First-principles data

chalcopyrite CuGaTe2 (No. 122); PET-OMAD-S (machine-learned potential); Voigt–Reuss–Hill shear modulus 22.38 GPa; modulus of elasticity (Hill average) 58.89 GPa; stiffness matrix element C11 71.31 GPa; stiffness matrix element C12 44.41 GPa; stiffness matrix element C13 44.02 GPa; stiffness matrix element C33 71.27 GPa; vs experiment: Young's modulus = 60.4 GPa (chalcopyrite, ultrasound)